First-principles data

initially bare GaN(10-10), after replacing 1.0 N per nm² by 3 Cl each, reaction N(surface) + 3/2 Cl2(g) → 3 Cl(surface) + 1/2 N2(g), 0.99 nm² cell
functional: RPBE//r2SCAN+rVV10
remark: not checked against measurements
mean reaction energy between zero coverage and this coverage: -5.39 eV

gaseous SiEtCl3⁺, doublet, cation of: trichloro(ethyl)silane
functional: ωB97X-D3(BJ)
Si Hirshfeld charge: 0.45 e
Hirshfeld partial charge on the ethyl (Et) ligand: 0.40 e
Hirshfeld (stockholder) charge of each Cl atom: 0.05 e
Hirshfeld spin density on Si: 0.17
Hirshfeld spin on the Et ligand: 0.64
Hirshfeld ρ<sub>s</sub> per Cl atom: 0.07